compound  space group  method  remark  energy of mixing from WGeSi and TaGeSi in the Cm structure [meV/atom]
WTaGe2Si2  Cm  DFT-LDA  doubtful: it includes the strain energy of another functional's geometry  -3.458